{"formula": "a-Hf24.3Al9.1Y1.8O64.9", "xc": "DFT-r2SCAN", "remark": "a learned potential made the glass", "static dielectric constant": 16.077}